DFT results

Crystal; Space group; Method; Result
AgPt2Te3; P-3m1, no. 164; r2SCAN; "electrons per atom (filled shells, Te 5p) 4.2; band centre from the Fermi level (filled shells, Te 5p) -3.14 eV"
Sr8ON3; P63mc, no. 186; r²SCAN+rVV10; net moment 0.10 μB per atom
ZrRhIrZn; F-43m, no. 216; r2SCAN; "states at Fermi level with spin-orbit coupling 0.12 per eV per atom; cohesive energy with spin-orbit coupling 5.46 eV/atom"
Tl2UTe3O12; R-3m; r2SCAN; states at the Fermi level 0.095 per eV per atom
K3BiNi2O6; C2/m, no. 12; r²SCAN+U; largest spin moment within a sphere 1.71 μB
La4RuSb; P21/m, no. 11; r2SCAN; "electrons per atom (filled shells, Sb 5s) 1.5; band centre from the Fermi level (filled shells, Sb 5s) -9.33 eV; electrons per atom (filled shells, Sb 5p) 3.7; band centre from the Fermi level (filled shells, Sb 5p) -2.62 eV"
CePtBr6; C2/m, no. 12; r²SCAN+rVV10 shifted to the HSE06 gap; "refractive index at long wavelengths 2.22; electronic permittivity 4.91; refractive index at 589 nm 2.68; birefringence at long wavelengths 0.287; birefringence at 589 nm 0.934; onset of direct absorption at 1 per μm 1.62 eV"
CaZnSb2; Pnma, no. 62; r²SCAN+rVV10; "wavelength (dip in reflectance) 550 nm; reflectance (dip in reflectance) 37 %"
K3TbCl6; P21/c, no. 14; r²SCAN+rVV10; distance to the next valence band 0.00 eV
selenium oxydifluoride; P21, no. 4; HSE06; "calculated least direct gap 5.96 eV; calculated band gap with spin-orbit coupling 5.85 eV"
LiPa2Pt3; C2/m, no. 12; r2SCAN; "reflectance (450 nm) 48 %; reflectance (550 nm) 51 %; reflectance (633 nm) 52 %; reflectance (650 nm) 52 %"
Bi2FeInO6; R3, no. 146; r²SCAN+U shifted to the HSE06 gap; "refractive index at 589 nm (across c) 2.48; refractive index at 589 nm (along c) 2.38"